Calculated properties

compound; functional; remark; result
the reaction 9/4 MoSi2(s) + Mo(PF3)6(g) → 11/4 MoP2(s) + 1/2 MoP(s) + 9/2 SiF4(g); rev-vdW-DF2; this method missed its lab check, putting depositions too far uphill; "reaction Gibbs energy at 200 °C with all gaseous species at partial pressures of 1 bar -16.69 eV; reaction Gibbs energy at 300 °C with all gaseous species at partial pressures of 1 bar -17.16 eV; reaction Gibbs energy at 400 °C with all gaseous species at partial pressures of 1 bar -17.63 eV"
the reaction 1/2 [RhCl(CO)2]2(g) + 1/2 SiH4(g) → Rh(s) + 1/2 SiCl2(g) + 2 CO(g) + H2(g); rev-vdW-DF2; this method missed its lab check, putting depositions too far uphill; "reaction Gibbs energy at 200 °C with all gaseous species at partial pressures of 1 bar -0.24 eV; reaction Gibbs energy at 300 °C with all gaseous species at partial pressures of 1 bar -0.58 eV"